Simulation summary

Crystal  Space group  Functional  Computed band gap [eV]
Zn3PCl2I  Pm  HSE06  2.84